First-principles data

brookite TiO2(210) (Pbca, free-standing slab, 4 cation layers), indexed in a 9.2 × 5.4 × 5.1 Å basis, double-sided H2O adsorption, 7 per side per 73 Å² cell
functional: one-shot HSE06 on r2SCAN+rVV10 orbitals and geometries
remark: not checked against measurements; some molecules are loosely bound and turn easily; sensitive to the arrangement of H
ionisation potential shift relative to the clean slab (measured from the bulk valence band maximum, averaged over the two faces): -0.77 eV

unsupported (01-11) film of hexagonal (P-3m1) La2O3, 6 cation layers thick, Miller indices referred to a 3.9 × 3.9 × 6.1 Å cell, 2×1 surface cell, 3 HF adsorbed per 55 Å² cell on each surface
functional: one-shot HSE06 on r2SCAN+rVV10 orbitals and geometries
remark: not checked against measurements; sensitive to the arrangement of H
ionisation potential shift relative to the clean slab (measured from the bulk valence band maximum, averaged over the two faces): 0.49 eV

free-standing (101) slab of tetragonal (P42/nmc) Hf0.5Zr0.5O2 with 3 cation layers, indices based on a 3.6 × 3.6 × 5.2 Å unit cell, layered Hf/Zr ordering, 4 adsorbed H2O per face, 45 Å² surface cell
functional: r2SCAN+rVV10
remark: not checked against measurements; the bare film is only metastable; it may have no barrier to the lower form; sensitive to the arrangement of H; only metastable
ionisation potential shift relative to the clean slab (measured from the bulk valence band maximum, averaged over the two faces): -1.81 eV

Pbcn GeO2 (110) slab model (α-PbO2 prototype, 4 cation layers, no substrate), indexed in a 4.3 × 5.3 × 4.8 Å basis, double-sided H2O adsorption, 2 per side per 33 Å² cell
functional: one-shot HSE06 on r2SCAN+rVV10 orbitals and geometries
remark: not checked against measurements; sensitive to the arrangement of H
ionisation potential shift relative to the clean slab (measured from the bulk valence band maximum, averaged over the two faces): -0.54 eV

Pca2_1 HfO2 (111) slab in vacuum (2 cation layers), polar axis ∥ c, surface O-to-F exchange (2 F per O) at a coverage of 4 exchanged O per 45 Å² on each face
functional: one-shot HSE06 on r2SCAN+rVV10 orbitals and geometries
remark: not checked against measurements; it may have no barrier to the lower form; only metastable
ionisation potential shift relative to the clean slab (measured from the bulk valence band maximum, averaged over the two faces): 2.70 eV